Calculations on Ag4GeP10 in R3m (at 300 K) with r²SCAN yield a 50% quantile of the κL-weighted phonon frequency distribution of 34 cm-1 and a 90% quantile of the κL-weighted phonon frequency distribution of 127 cm-1. Calculations on Mn2PS6 in P-31m (evaluated at temperature T = 300 K) with r²SCAN+rVV10 yield a 50% quantile of the κL-weighted phonon frequency distribution of 100 cm-1 and a 90% quantile of the κL-weighted phonon frequency distribution of 209 cm-1. With r²SCAN+rVV10, we obtain for δ-germanium(IV) sulfide in I4_1/acd (evaluated at temperature T = 600 K) a 50% quantile of the κL-weighted phonon frequency distribution of 32 cm-1 and a 90% quantile of the κL-weighted phonon frequency distribution of 81 cm-1. Calculations on FeCaOSe in Cmc2_1 (evaluated at temperature T = 300 K) with r²SCAN yield a 50% quantile of the κL-weighted phonon frequency distribution of 50 cm-1 and a 90% quantile of the κL-weighted phonon frequency distribution of 139 cm-1. With r²SCAN+U, we obtain for NiBi2GeO6 in R3 (evaluated at temperature T = 300 K) a 50% quantile of the κL-weighted phonon frequency distribution of 44 cm-1 and a 90% quantile of the κL-weighted phonon frequency distribution of 106 cm-1. With r²SCAN, we obtain for zirconium oxide (ZrO2) in Pnma (evaluated at temperature T = 600 K) a 50% quantile of the κL-weighted phonon frequency distribution of 85 cm-1 and a 90% quantile of the κL-weighted phonon frequency distribution of 274 cm-1. Calculations on PtBaTe in P6_3/mmc (evaluated at temperature T = 300 K) with r²SCAN+rVV10 yield a 50% quantile of the κL-weighted phonon frequency distribution of 37 cm-1 and a 90% quantile of the κL-weighted phonon frequency distribution of 70 cm-1. With r²SCAN, we obtain for IrGaInO6 in P-31c (evaluated at temperature T = 600 K) a 50% quantile of the κL-weighted phonon frequency distribution of 64 cm-1 and a 90% quantile of the κL-weighted phonon frequency distribution of 144 cm-1. Calculations on ε-InNi (evaluated at temperature T = 600 K) with r²SCAN yield a 50% quantile of the κL-weighted phonon frequency distribution of 79 cm-1 and a 90% quantile of the κL-weighted phonon frequency distribution of 165 cm-1. Calculations on InCrO3 in R-3 (at 300 K) with r²SCAN+U yield a 50% quantile of the κL-weighted phonon frequency distribution of 69 cm-1 and a 90% quantile of the κL-weighted phonon frequency distribution of 169 cm-1. Calculations on BeBr2 in Ibam (at 600 K) with r²SCAN+rVV10 yield a 50% quantile of the κL-weighted phonon frequency distribution of 82 cm-1 and a 90% quantile of the κL-weighted phonon frequency distribution of 438 cm-1. Calculations on Sn2CoO5 in Cmcm (evaluated at temperature T = 300 K) with r²SCAN+U yield a 50% quantile of the κL-weighted phonon frequency distribution of 59 cm-1 and a 90% quantile of the κL-weighted phonon frequency distribution of 190 cm-1. With r²SCAN, we obtain for La3CuO2S3 in Pnma (at 600 K) a 50% quantile of the κL-weighted phonon frequency distribution of 47 cm-1 and a 90% quantile of the κL-weighted phonon frequency distribution of 122 cm-1. With r²SCAN, we obtain for B19 WIr in Pmma (at 300 K) a 50% quantile of the κL-weighted phonon frequency distribution of 124 cm-1 and a 90% quantile of the κL-weighted phonon frequency distribution of 158 cm-1. Calculations on ScMn2Ba3O9 in P6_3/mmc (evaluated at temperature T = 600 K) with r²SCAN+U yield a 50% quantile of the κL-weighted phonon frequency distribution of 55 cm-1 and a 90% quantile of the κL-weighted phonon frequency distribution of 198 cm-1. Calculations on samarium tantalate (SmTaO4) in P2/c (evaluated at temperature T = 300 K) with r²SCAN yield a 50% quantile of the κL-weighted phonon frequency distribution of 63 cm-1 and a 90% quantile of the κL-weighted phonon frequency distribution of 245 cm-1.